Computed values

Calculations on the (100) surface of CoAl6 (I4/mmm) (7.0 Å film) with DFT-PBEsol yield a surface energy per unit area of 1.60 J/m2.

With DFT-PBE, we obtain for the (11-20) surface of LiGaS2 (R3m) (9.0 Å film) a surface energy per unit area of 0.21 J/m2.

Calculations on the (110) surface of Li<sub>2</sub>SiO<sub>3</sub> (Cmc2<sub>1</sub>) (film 9.2 angstroms in thickness) with PBE+D3(BJ) (remark: doubtful: it includes the strain energy of another functional's geometry) yield a surface energy per unit area of 1.82 J/m2.

With DFT-PBE, we obtain for the (110) surface of BN (F-43m) (7.7 Å film) (remark: doubtful: it includes the strain energy of another functional's geometry) a surface energy per unit area of 2.81 J/m2.

With DFT-PBEsol, we obtain for the (010) surface of LuSc2N3 (Immm) (4.6 Å film) (remark: doubtful: it includes the strain energy of another functional's geometry) a surface energy per unit area of 1.32 J/m2.

With DFT-PBE, we obtain for the (110) surface of B3 AlAs (film 16.2 angstroms in thickness) a surface energy per unit area of 0.71 J/m2.

With WC, we obtain for the (100) surface of TaNbN2 (Imm2) (4.4 Å film) (remark: doubtful: it includes the strain energy of another functional's geometry) a surface energy per unit area of 3.47 J/m2.

Calculations on the (100) surface of D022 TaPd3 (I4/mmm) (5.9 Å film) with DFT-PBE yield a surface energy per unit area of 2.14 J/m2.

With DFT-PBEsol, we obtain for the (0001) surface of Ti<sub>3</sub>Pb (P6<sub>3</sub>/mmc) (film 4.7 angstroms in thickness) a surface energy per unit area of 1.51 J/m2.

With DFT (LDA), we obtain for the (0001) surface of C40 TaSi<sub>2</sub> (P6<sub>2</sub>22) (film 6.5 angstroms in thickness) a surface energy per unit area of 2.67 J/m2.

With DFT-PBE, we obtain for the (11-20) surface of BaHfCCl (R3m) (film 7.1 angstroms in thickness) a surface energy per unit area of 0.63 J/m2.

With PET-MAD-S 1.6 (machine-learned potential), we obtain for the (110) surface of cubic ScN (film 14.2 angstroms in thickness) a surface energy per unit area of 3.05 J/m2.

Calculations on the (110) surface of chalcopyrite ZnSnAs<sub>2</sub> (film 4.1 angstroms in thickness) with DFT-PBE (remark: doubtful: it includes the strain energy of another functional's geometry) yield a surface energy per unit area of 0.44 J/m2.

Calculations on the (110) surface of BiTaO<sub>4</sub> (I4<sub>1</sub>/amd) (film 5.3 angstroms in thickness) with DFT-PBE (remark: doubtful: it includes the strain energy of another functional's geometry) yield a surface energy per unit area of 0.47 J/m2.

With PET-OMat-S (machine-learned potential), we obtain for the (010) surface of ZrTi<sub>2</sub>N<sub>3</sub> (Immm) (film 8.8 angstroms in thickness) a surface energy per unit area of 1.10 J/m2.

Calculations on the (010) surface of Ga2AlP3 (Imm2) (5.8 Å film) with MS2 (remark: doubtful: it includes the strain energy of another functional's geometry) yield a surface energy per unit area of 0.94 J/m2.

Calculations on the (010) surface of CoFe (Cmmm) (film 12.1 angstroms in thickness) with EAM (force field) yield a surface energy per unit area of 1.77 J/m2.

With DFT-PBEsol, we obtain for the (100) surface of In3PAsSb (Imm2) (8.9 Å film) (remark: doubtful: it includes the strain energy of another functional's geometry) a surface energy per unit area of 0.54 J/m2.

Calculations on the (11-20) surface of Ag (R-3m) (film 8.6 angstroms in thickness) with DFT-PBEsol yield a surface energy per unit area of 1.19 J/m2. Experimentally, Ag (Fm-3m) has a mean surface energy of 1.12 J/m² (at the melting point).

Calculations on the (100) surface of YScO<sub>3</sub> (Pnma) (film 8.6 angstroms in thickness) with DFT-PBE yield a surface energy per unit area of 1.20 J/m2.

With PBE+D3, we obtain for the (110) surface of zinc-blende CdS (F-43m) (10.4 Å film) (remark: doubtful: it includes the strain energy of another functional's geometry) a surface energy per unit area of 0.57 J/m2.

Calculations on the (001) surface of Fe2TiO5 (Cmcm) (10.1 Å film) with MACE-MPA-0 (machine-learned potential) (remark: not the ground state) yield a surface energy per unit area of 0.94 J/m2.

Calculations on the (100) surface of LiFeAs (P4/nmm) (film 7.6 angstroms in thickness) with DFT-PBE yield a surface energy per unit area of 1.11 J/m2.

Calculations on the (11-20) surface of Pb<sub>3</sub>Ge<sub>2</sub>Si (P3m1) (film 4.5 angstroms in thickness) with DFT-PBE yield a surface energy per unit area of 0.43 J/m2.